Simulation summary

According to r2SCAN meta-GGA, Ti on the Hf site (Ti$_{\mathrm{Hf}}$) (14-fold site) in Hf$_{3}$P [No. 82] (4.17% Ti) has an electronic DOS in a window of about ±0.4 eV centered on the Fermi energy of 0.622 states/eV per atom.